Simulation summary

C1 Zr1 in Fm3̄m, one B atom captured by the Zr monovacancy
functional: r2SCAN
remark: not checked against measurements; the lone vacancy reconstructs, with host C displaced off the lattice sites
log10 of the vacancy concentration per host atom required to trap 50% of the B at 100 °C: -54.9
log10 of the vacancy concentration per host atom required to trap 50% of the B at 400 °C: -30.6
log10 of the vacancy concentration per host atom required to trap 50% of the B at 800 °C: -19.4

Ta2AlC in P63/mmc, B trapped at a vacancy of Al
functional: r²SCAN+rVV10 on rescaled r²SCAN geometries
remark: not checked against measurements; the lowest interstitial has a host atom off its site, which may take a high barrier to reach; in the undisturbed crystal it would dissolve less, bind to vacancies more strongly and perhaps move faster
log10 of the vacancy concentration per host atom required to trap 50% of the B at 100 °C: -20.5
log10 of the vacancy concentration per host atom required to trap 50% of the B at 400 °C: -12.0
log10 of the vacancy concentration per host atom required to trap 50% of the B at 800 °C: -8.1

N1 Ta2 in P3̄1m, one B atom captured by the N monovacancy, lowest in energy of the symmetry-distinct N sites
functional: RPBE on rescaled r²SCAN geometries
remark: not checked against measurements; the lowest interstitial has a host atom off its site, which may take a high barrier to reach; in the undisturbed crystal it would dissolve less, bind to vacancies more strongly and perhaps move faster
log10 of the vacancy concentration per host atom required to trap 50% of the B at 100 °C: -27.6
log10 of the vacancy concentration per host atom required to trap 50% of the B at 400 °C: -15.2
log10 of the vacancy concentration per host atom required to trap 50% of the B at 800 °C: -9.4

Ta in P4₂/mnm, bound vacancy–boron pair, lowest in energy of the symmetry-distinct Ta sites
functional: r²SCAN+rVV10 on rescaled r²SCAN geometries
remark: not checked against measurements
log10 of the vacancy concentration per host atom required to trap 50% of the B at 100 °C: -27.5
log10 of the vacancy concentration per host atom required to trap 50% of the B at 400 °C: -15.9
log10 of the vacancy concentration per host atom required to trap 50% of the B at 800 °C: -10.6

V2AlC in P63/mmc, B trapped at a vacancy of V
functional: PBEsol on rescaled r²SCAN geometries
remark: not checked against measurements
log10 of the vacancy concentration per host atom required to trap 50% of the B at 100 °C: -29.4
log10 of the vacancy concentration per host atom required to trap 50% of the B at 400 °C: -16.3
log10 of the vacancy concentration per host atom required to trap 50% of the B at 800 °C: -10.2

Co1 Si1 in P2₁3, one B atom captured by the Si monovacancy
functional: PBEsol on rescaled r²SCAN geometries
remark: not checked against measurements
log10 of the vacancy concentration per host atom required to trap 50% of the B at 100 °C: -58.4
log10 of the vacancy concentration per host atom required to trap 50% of the B at 400 °C: -33.0
log10 of the vacancy concentration per host atom required to trap 50% of the B at 800 °C: -21.2

Mo3 Si1 in Pm3̄n, one B atom captured by the Si monovacancy
functional: PBEsol on rescaled r²SCAN geometries
remark: not checked against measurements
log10 of the vacancy concentration per host atom required to trap 50% of the B at 100 °C: -72.9
log10 of the vacancy concentration per host atom required to trap 50% of the B at 400 °C: -40.5
log10 of the vacancy concentration per host atom required to trap 50% of the B at 800 °C: -25.5